Simulation summary

1. Nd-doped m-ZrO2 (P21/c), 6.25 cat% Nd, with 1.56% compensating O vacancies, epitaxial constraint: polar phase (111), biaxial strain 0%, orientation of lowest energy for this phase, 1 SQS, Zr30Nd2O63: r2SCAN+rVV10 mean Bader net atomic charge on neodymium 2.18 e, mean Bader net atomic charge on zirconium 2.67 e, mean Bader net atomic charge on oxygen -1.34 e
2. neodymium-doped tetragonal Hf0.5Zr0.5O2 (space group P42/nmc) with Nd on 18.8% of its cation sites and compensating vacancies on 4.69% of its O sites, zero stress, one Hf13Zr13Nd6O61 special quasirandom structure (SQS): r2SCAN+rVV10 (remark: the tetragonal cell is distorted, and is tetragonal only on average; nearer to cubic than to tetragonal) mean Bader net atomic charge on neodymium 2.22 e, mean Bader net atomic charge on hafnium 2.72 e, mean Bader net atomic charge on zirconium 2.68 e, mean Bader net atomic charge on oxygen -1.37 e